α-cristobalite SiO2(101) with 4.9 single silanols per nm², band of the O-H stretch of OH bonded to Hf and Si (one mode per cell) at the reacting site after the step O-HfCl3* + O → O-HfOCl2* + Cl (earlier: HfCl4 binds at O-H and loses Cl as HCl), 1.6 nm² cell
functional: r²SCAN+rVV10
remark: not checked against measurements; the product may have lower forms
absolute IR intensity A per cell (E-field perpendicular to the surface): 6.1 km/mol

uncovered (0001) face of ruthenium, band of the symmetric Ru-F stretch of F bonded to three Ru (2 modes per cell) at the reacting site before the step WF4* → WF3* + F* (earlier: WF6 dissociates at its bond to F, then the fragment gives F to the face), simulation cell of 1.0 nm²
functional: r²SCAN+rVV10
remark: not checked against measurements
absolute IR intensity A per cell (E-field perpendicular to the surface): 10 km/mol

(2×1)-reconstructed Si(100) surface with each dimer atom capped by a single H, band of the C-O stretch of O bonded to C and Ir (mixed with the antisymmetric deformation of CH3 bonded to C; C-C stretch of CH bonded to two C; the lower in wavenumber of 2 such; one mode per cell) at the reacting site after the step Si-H* + Ir(acac)3 → Si-Ir(acac)2* + Hacac, simulation cell of 1.2 nm²
functional: DFT (PBEsol)
remark: not checked against measurements; the product may have lower forms
absolute IR intensity A per cell (E-field perpendicular to the surface): 0.8 km/mol

OH-terminated amorphous InGaZnO4 (6.9 OH nm⁻²), band of the bend of OH bonded to In and Zn (the higher in wavenumber of 2 such; one mode per cell) at the reacting site after the step O-H* + O-SiH2(NEt2)* → (O)2SiH2* + HNEt2 (earlier: SiH2(NEt2)2 binds at O-H and loses NEt2 as HNEt2), simulation cell of 1.2 nm²
functional: DFT (PBEsol)
remark: not checked against measurements; one small patch, and a learned potential made the glass; the product may have lower forms
absolute IR intensity A per cell (E-field perpendicular to the surface): 0.4 km/mol

β-Si3N4(0001) with NH2 and NH coverages of 6.0 and 6.0 nm⁻², band of the symmetric N-H stretch of NH2 bonded to Si (one mode per cell) at the reacting site after the step N-H* + HfCl4 → N-HfCl3* + HCl, simulation cell of 1.5 nm²
functional: rev-vdW-DF2
remark: not checked against measurements; the product may have lower forms
absolute IR intensity A per cell (E-field perpendicular to the surface): 2.7 km/mol